Calculated properties

LAK ΔSCF on r2SCAN geometries run on amorphous-phase InGaZnO4, Ga atom (neighbours O at 1.84, 1.85 and 1.87 Å; H at 1.57 Å; nearest metal Zn at 2.96 Å; 1.57 Å from the defect) at an O vacancy holding one H (charge +1; as H on metal; the missing O was bonded to 1 In, 1 Ga and 2 Zn; nearest metals Ga at 1.9 Å, In at 2.3 Å, Zn at 2.6 Å, Zn at 3.1 Å and In at 3.6 Å) (remark: not checked against measurements; a learned potential made the glass; includes a lasting rearrangement of the glass; without the cell's charged background, about 0.2 eV higher per unit of positive charge) finished: Ga 2p BE shift vs. mean Ga BE of the defect-free film = -0.14 eV
RPBE run on Mo in Im-3m, in compression along [100], other stresses relaxed (remark: not checked against measurements) finished: ideal compressive strength (first maximum of the true stress) = 36.7 GPa, nominal compressive strain at the stress maximum = 10.7 %
PBEsol on HSE06 geometries run on wurtzite AlN, germanium substituting for nitrogen (Ge_N), charge 0, spin 1/2, about C1 symmetry, nucleus: Ge with 4 Al at 2.24 to 2.28 Å, part of the defect and with the most spin (remark: the isotropic part lacks core polarization) finished: ⁷³Ge isotropic HF parameter a = 5.23 MHz, ⁷³Ge axial hyperfine parameter b (defined by A∥ = a + 2b) = -30.0 MHz
RPBE ΔSCF on r2SCAN+rVV10 geometries run on bare CoSi2(111), ending in a Si-Co-Si trilayer, I atom (bonded to Co and Si of the surface) of reacted HI (split into I (on Co and Si) and H (on Co)), coverage 0.91 per nm² (remark: its lab check passed, but had no case like this; other products may be lower) finished: iodine 3d5/2 electron binding energy below the Fermi level after calibration against a single experimental peak = 619.39 eV
RPBE on r2SCAN geometries run on Rh in Fm-3m, aluminum diffusion by exchange with a vacancy, Rh-site substitutional–vacancy pair, vacancy also on the Rh site (remark: not checked against measurements) finished: Em (3D) = 1.50 eV, highest saddle-point energy for solute jumps, relative to the most stable solute–vacancy pair = 0.70 eV, vacancy–solute binding energy, positive for attraction = 0.04 eV
HSE06 ΔSCF on r2SCAN+rVV10 geometries run on am-SiO2 with a surface concentration of 4.1 Si-CH3 moieties per nm², C atom (in a molecule with no bond to the surface; bonded to H and 2 C; one of 5 alike) of intact adsorbed PhSH, adsorbed at a surface density of 0.69 × 10¹⁴ per cm² (remark: not checked against measurements; one small patch, and a learned potential made the glass) finished: core-level C 1s binding-energy shift (relative to C bonded to H and 2 C in gaseous PhSH, 1.39 and 1.40 Å from its heavy neighbours) = -1.15 eV
r2SCAN on HSE06 geometries run on diamond (C), substitutional copper dopant (Cu_C), charge -1, spin 1, about C2v symmetry, nucleus: C with 3 C at 1.47 to 1.50 Å and 1 Cu at 1.77 Å, 1.77 Å from the atom with the most spin, mean of 2 alike finished: atomic spin population (Voronoi partitioning) = 0.128 electrons
PBE0-D3(BJ) on r2SCAN+rVV10 geometries run on porous organosilicate glass (SiCOH) with two methyl groups to three Si (modelled as Si27C18O45H54), reaction Si-CH3 + H2O → Si-OH + CH4 of one molecule with one Si-CH3 bond, at one 1.84 Å bond picked as typical, with the attacked Si bonded to 3 O and 1 C, and the leaving C to 3 H and 1 Si at angles of 110°, 111° and 111° to the bond (remark: the same calculation in r2SCAN+rVV10 missed its lab check on reaction energies; the glass is a bond-switching model) finished: final-state energy relative to the free reactant molecule and pristine glass (by-product in the gas phase, negative if exoergic) = -1.02 eV
ωB97M-V/SMD//B3LYP-D4 run on hydrolytic Si–N scission by the acid H3O⁺(aq) in a Si(NH2)F2-NHSiH3 cluster representing silicon nitride, with 3 extra explicit water molecules and 1 M etchant, via an associative route (remark: this method missed its lab check; the change with temperature is unreliable; probably overstates the barrier, as another protonated group would leave first; ωB97M-V's Si-N barriers are far below those from measured etch rates) finished: activation free energy at 80 °C (largest rise from the reactants or any earlier minimum) = 47.0 kJ/mol, log10 of the Eyring rate constant per bond (s⁻¹) at 80 °C and 1 M etchant = 5.9, activation free energy at 160 °C (largest rise from the reactants or any earlier minimum) = 60.4 kJ/mol, log10 of the Eyring rate constant per bond (s⁻¹) at 160 °C and 1 M etchant = 5.7
rev-vdW-DF2//r2SCAN+rVV10 run on m-ZrO2(-111) hydroxylated with 4.5 bridging OH nm⁻², reaction O-H* + HfCl4 → O-HfCl3* + HCl at a full inhibitor layer of butanal (bound by butanal + H* → C4H9O*; 3.0 per nm²), less one molecule per cell,, lateral cell area: 1.33 nm² (remark: not checked against measurements; from a constrained structure, not a true saddle; the true top may be higher) finished: energy of the transition state with respect to the separated reactants = -2.02 eV, barrier height measured from the adsorbed state = 0.45 eV, ΔE‡ shift of the TS level by the inhibitor (inhibited − uninhibited, best site on each) = -0.06 eV
r2SCAN+rVV10 run on 4H-SiC(0001) slab with one OH adsorbed on every first-layer Si atom, gain peak (mostly the symmetric C-H stretch of CH3 bonded to Si) in the infrared difference spectrum (after less before, reacting groups only, field normal to the surface, 20 cm-1 line width) of the step O-H* + SiMe3(NMe2) → O-SiMe3* + HNMe2, lateral cell size 1.0 nm² (remark: not checked against measurements; an idealized termination; the product may have lower forms) finished: increase in IIR per cell, reported as one line of the same peak amplitude = 9.7 km/mol
rev-vdW-DF2 run on clean W(110), ordered monolayer of the phosphonic acid C4H11O3P (R-PO(OH)2 → RPO3H* + ½ H2, R = butyl) (remark: this kind of calculation missed its lab check) finished: SAM packing density with the lowest energy per adsorbate (3.54 vs 4.04 vs 4.72) = 4.72 molecules/nm²
HSE06 on r2SCAN geometries run on amorphous In-Ga oxide (In:Ga = 3:1), Ga atom (bonded to 4 O at 1.81 to 1.88 Å), defect-free, quenched sample 2 (remark: such values missed their lab check; a learned potential made the glass) finished: ⁷¹Ga quadrupolar coupling constant C_Q = 18.8 MHz
ωB97M-V/C-PCM//B3LYP-D4 run on aqueous Si-C bond breaking with water as the reactant (Si(OH)3-CH2SiH3 cluster for SiC or SiCO), 1 further explicit water, in pure water, direct path with no adduct (remark: this method missed its lab check) finished: ΔG of the reactant complex vs. separated reactants (25 °C) = 15.4 kJ/mol, Gibbs energy of the transition state relative to the separated reactants (Si-O forms, Si-C breaks and H transfer, 25 °C) = 197.4 kJ/mol, G(product complex) − G(separated reactants) at 25 °C = -59.6 kJ/mol
LDA run on polar orthorhombic (Pca21) HfO2 with Gd on 12.5% of the cation sites and compensating vacancies on 3.12% of the O sites, film orientation (001), biaxial strain +2%, alloy model: one Hf28Gd4O62 SQS, domain state: single, tensor axes: 1 = long axis, 3 = P direction from the fluorite reference (remark: not checked against measurements) finished: C44 = 77 GPa, C55 = 63 GPa, C66 = 96 GPa
ωB97M-V//ωB97X-D3(BJ) run on gas-phase oxidative-addition pathway from MoCl4 + N2H4 to Mo(NH2)2Cl4 (remark: this method missed its lab check on activation energies; DFT didn't confirm the whole path; spin-contaminated) finished: enthalpy change at 298 K from the separated reactants to the singlet activated complex of step 1 of 2 = -39.8 kJ/mol
PBEsol (partly with r2SCAN force constants) + T-matrix and Boltzmann transport run on zinc-blende GeSi in F-43m, P on Ge's site, ordered model, charge +1, no free-carrier scattering, 1e20 defects/cm³ (remark: the same calculation in r2SCAN missed its lab check on dopants that give free carriers; the real, disordered material conducts heat much less well) finished: drop in κ_lat at T = 300 K = 27 %, excess thermal resistivity at 300 K = 3.4 m K/kW
r2SCAN+rVV10 run on amorphous Ta2O5 with OH (rearranged, 0.8 HF adsorbed per nm²), removal of one surface atom as H2O(g), lateral cell area of 1.27 nm² (remark: not checked against measurements; an upper bound; one patch of a glass that a learned potential made) finished: energy required for removal at the least strongly held site found, any ligands being taken from the surface = 1.15 eV
r²SCAN run on F at the metal/ceramic-type coincidence boundary joining Ir(111) to the Si-terminated (111) face of 3C-SiC, substitution at the most compressed Ir site, coverage one solute per 0.77 nm², 4 and 3 surface cells matched, relative rotation 30°, SiC strained 1.9% and 1.9% (remark: not checked against measurements; an idealized interface, with no sites tried inside the SiC) finished: energy change on moving the solute from a substitutional site in bulk Ir to the segregation site = -0.37 eV
r2SCAN+rVV10 run on free-standing HfO2 slab (parent phase: tetragonal P42/nmc, orientation: (110), cation layers: 6), H2O adsorbed on both surfaces at 3 per 26 Å² each, indexed to lattice parameters 3.6, 3.6 and 5.2 Å (remark: this method missed its lab check; the bare film was held to its symmetry) finished: integral adsorption energy per H2O, starting from the uncovered film (negative for exothermic uptake) = -1.583 eV
r²SCAN run on ordered Hf0.5Zr0.5O2 in Pc, tantalum–carbon defect pair (Ta_Hf–C_O), orthorhombic (polar), (001) planes occupied alternately by Hf and Zr, defect charge -1, O site with CN = 4, C1 local symmetry finished: bond length r(C–Ta) in the defect centre = 1.946 Å, net μ_spin = 0 Bohr magnetons
r²SCAN run on amorphous In-Ga-Zn oxide (In:Ga:Zn = 5:1:3), O atom (bonded to 1 In and 3 Zn; 3.08 Å from the defect) at an O vacancy (charge +2; the missing O was bonded to 2 In and 2 Zn; nearest metals In at 2.4 Å, Zn at 2.5 Å, Zn at 2.5 Å, In at 2.7 Å and Zn at 3.0 Å) (remark: such values missed their lab check; a learned potential made the glass) finished: ¹⁷O NMR quadrupolar coupling parameter C_Q = 2.02 MHz, electric-field-gradient (EFG) asymmetry η = 0.37
ωB97M-V/SMD//B3LYP-D4 with 12 explicit outer waters run on aqueous-phase ligand exchange between [PtCl4(H2O)2] and Cl⁻ yielding [PtCl5(H2O)]⁻ + H2O (remark: this method missed its lab check; the method's mean absolute error on like measurements is 1.8 log units) finished: log₁₀ K_bind (25 °C) = 1.8, standard Gibbs energy of reaction (ΔrG°) at 25 °C = -10.1 kJ/mol
ωB97M-V/SMD//B3LYP-D4 with no outer waters run on the aqueous conversion of [NbO(C2O4)(OH)(H2O)2] (distorted octahedral, singlet, ligand bound by 2 carboxyl O) to [NbO(C2O4)(OH)(H2O)3] (pentagonal bipyramidal, singlet, ligand bound by 2 carboxyl O), balanced by liquid water; ligand, in any protonation state: oxalate (remark: not checked against measurements) finished: ΔG° at 25 °C = 6.9 kJ/mol
HSE06 (relaxed in HSE06) run on N_O defect in a-In-Ga-Zn-O with a cation ratio of In:Ga:Zn = 2:3:1, at an O site with original Ga–O bonds of 1.94 and 2.06 Å and In–O bonds of 2.23 and 2.37 Å (remark: a learned potential made the glass; not checked against measurements, and a related check on crystals missed; one site in one model) finished: reaction energy for filling the oxygen vacancy with ½N2 (charge state 0 → -1, Fermi level at the CBM, negative if favorable) = -0.51 eV, reaction energy for filling the oxygen vacancy with ½N2 (charge state +2 → -1, Fermi level at the CBM, negative if favorable) = -0.55 eV
r2SCAN+rVV10//PBE0-D3(BJ) run on gas-phase reaction SiCl(CH3)3 → C2H6 + SiClCH3 (remark: not checked against measurements) finished: ΔHr(T = 298 K) = 266.2 kJ/mol
scalar-relativistic r2SCAN run on Fe–Co pair (neutral atoms, isolated), lowest state found, impact parameter b = 0, vs. Ecm (remark: not checked against measurements; r2SCAN's free Co atom has a configuration that isn't the lowest in CCSD(T)) finished: r_min at 1 eV = 1.557 Å, r_min at 3 eV = 1.473 Å, r_min at 10 eV = 1.314 Å, r_min at 30 eV = 1.119 Å, r_min at 100 eV = 0.906 Å, r_min at 300 eV = 0.707 Å
rev-vdW-DF2//r2SCAN+rVV10 run on HfF4 (bulk) in C2/c, etch reaction HfF4(s) + 3 HI(g) → HfFI3(g) + 3 HF(g) (remark: only r2SCAN+rVV10 has a lab check's verdict) finished: overall reaction energy, normalised to the number of atoms removed = 3.06 eV
ωB97M-V/SMD//B3LYP-D4 with no outer waters run on aqueous [TeCl6]²⁻, octahedral, singlet finished: WBI(Te–Cl) = 0.48
B3LYP-D4/C-PCM run on second transition state in the aqueous cleavage of the Si-O bond of Si(OH)-O at a bridgehead of the cage Si(OSiH2O)3SiH (a cluster model of SiO2) by HF2⁻, 3 further explicit waters, etchant at 1 mol/L, associative path; at this point: Si-O breaks and H transfer finished: Si–O distance to the leaving group = 1.997 Å, magnitude of the imaginary vibrational frequency = 111 cm-1
rev-vdW-DF2//r2SCAN+rVV10 run on germanium (100) surface, 2×1 dimer reconstruction, with one hydrogen atom on each dimer atom, reaction Ge-H* + BCl3 → Ge-Cl* + BHCl2, lateral cell area: 1.28 nm² (remark: r2SCAN+rVV10 missed its lab check on barriers) finished: barrier height measured from the adsorbed state = 0.36 eV, energy of the transition state with respect to the separated reactants = 0.07 eV
rev-vdW-DF2 + harmonic transition-state theory run on carbon in-diffusion at Ir(111), 1.7 C nm⁻², initial state: lowest-energy site ≤ 2.15 Å deep, final state: lowest-energy site 2.15–4.3 Å deep finished: log₁₀ rate constant (s⁻¹) at 200 °C = -19.1, log₁₀ rate constant (s⁻¹) at 300 °C = -13.5, log₁₀ rate constant (s⁻¹) at 400 °C = -9.6